DFT results

AgH2OCl [Pmma], -1% biaxial strain in the (001) plane | DFT (PBEsol) | strong-absorption onset (α = 10 μm⁻¹): 3.801 eV | optical reflectance for 589 nm light: 12.06 % | refractive index at 589 nm: 2.064 | optical extinction coefficient at a wavelength of 589 nm: 0.016 | refractive index at 193 nm: 1.938 | optical extinction coefficient at a wavelength of 193 nm: 0.715
tetragonal silver indium selenide, +1.6% axial strain in the [001] direction | hybrid DFT (HSE06) | strong-absorption onset (α = 10 μm⁻¹): 2.533 eV | optical reflectance for 589 nm light: 21.65 % | refractive index at 589 nm: 2.703 | optical extinction coefficient at a wavelength of 589 nm: 0.295 | refractive index at 193 nm: 2.254 | optical extinction coefficient at a wavelength of 193 nm: 1.525; vs observed: unstrained AgInSe2 (chalcopyrite, I-42d): refractive index = 2.62 (at 10600 nm)